Calculated properties

When Zr₃CTe [Cmcm] is calculated with r2SCAN, the magnetic moment is 0.0 μB/atom.